| formula | case | theory | remark | isotropic ¹⁴N hyperfine coupling a [MHz] | axial ¹⁴N hyperfine coupling b (A∥ = a + 2b) [MHz] | quadrupole coupling eQVzz/h of ¹⁴N [MHz] | field-gradient asymmetry η | net spin on the atom (in its Voronoi cell) [electrons] | net s spin on the atom (in its PAW sphere) [electrons] |
|---|---|---|---|---|---|---|---|---|---|
| β-trisilicon tetranitride | point defect As_Si, charge 0, spin 1/2, about Cs symmetry, nucleus: N with 2 Si at 1.75 Å and 1 As at 1.85 Å, 1.85 Å from the atom with the most spin | HSE06 hybrid DFT | this charge is never the stable one | 8.31 | 1.55 | -3.35 | 0.58 | 0.027 | 0.003 |